Q: What does DFT (r2SCAN) give for ordered In0.75Ga0.25Te (space group I422, tetragonal) (+3% biaxial strain in the (001) plane)?
A: The energy difference ΔE with respect to the unstrained lattice is 7.166 meV atom⁻¹ and the average of the two in-plane principal stresses (tension taken as positive) is 1.155 GPa.

Task: estimate the PET-MAD-S 1.6 (machine-learned potential) result for GaKSe2 (space group I-42d, tetragonal) (+0.8% biaxial strain in the (001) plane).
Answer: volume per atom 29.0 Å^3/atom

Task: estimate the DFT (PBEsol) result for Bi4LaPt4Y3 (space group Cm, monoclinic) (+1.2% biaxial strain in the (001) plane) (remark: doubtful: the gap is so narrow that the bands may be crossed or inverted).
Answer: theoretical direct band gap 0.058 eV

Q: What does vdW-DF give for ordered Hf0.25Zr0.25Ti0.5O2 (space group C222, orthorhombic) (+2% biaxial strain in the (100) plane, other dimensions held)?
A: The theoretical energy band gap is 2.07 eV.

Q: What does DFT (PBE) give for chalcopyrite AgGaSe2 (space group I-42d) (at 1.5 GPa)?
A: The theoretical energy band gap is 0.32 eV.
As measured, AgGaSe2 (chalcopyrite, I-42d) at ambient pressure has a band gap of 1.83 eV (300 K).

Task: estimate the DFT (r2SCAN) result for BiCuH4 (space group Cmmm, orthorhombic) (at 2 GPa).
Answer: density of states at the Fermi level 0.189 states/eV per atom

Q: What does DFT (PBE) give for zincblende zinc sulfide (-2.4% uniaxial strain along [110], other dimensions held)?
A: The average nearest-neighbor distance is 2.337 Å, the smallest first-neighbour distance of zinc is 2.337 Å and the longest center-to-vertex distance in the Zn coordination polyhedron is 2.347 Å.

Q: What does DFT (LDA) give for ordered Mg0.5Zn0.5O (space group R-3m, rhombohedral)?
A: The volume per atom is 9.2 Å^3/atom.

Q: What does DFT (PBEsol) give for LiZn (space group P4/mmm, tetragonal)?
A: The DOS within ~0.4 eV of E_F is 0.308 states/eV per atom and the ΔE vs. Fd-3m order is 80.55 meV atom⁻¹.

Q: What does DFT (PBEsol) give for O5SnW (space group I4mm, tetragonal)?
A: The volume per atom is 18.7 Å^3/atom.

Q: What does MACE-MPA-0 (machine-learned potential) give for BInNP (space group P3m1, trigonal)?
A: The G_VRH is 38.61 GPa, the Hill Young's modulus E_H is 99.10 GPa, the elastic tensor component C11 is 125.2 GPa, the elastic tensor component C12 is 36.42 GPa, the elastic tensor component C13 is 47.35 GPa and the elastic tensor component C33 is 190.2 GPa.

Q: What does PBE+U give for Rb2Cr2Ni2O7 (space group P-31m)?
A: The magnetic moment per atom is 0.00 Bohr magnetons per atom.